Compound; Space group; Case; Method; Computed smallest direct gap [eV]; experiment
PbCl2-type barium dichloride; -; -; PBE; 5.120; -
wurtzite GaN; P63mc; (10-10) surface, 8.3 Å film; r2SCAN+rVV10; 1.930; bulk GaN (hexagonal, P63mc): band gap = 3.44 eV (298 K)
ThTi2O6; C2/m; (010) surface, 7.6 Å film; HSE06; 4.768; -
AlAs3GaIn; -; (100) surface slab, ~8 Å slab cut parallel to {100} of the tetragonal parent structure, with P occupying the outermost As sites; HSE06@PBE; 1.811; -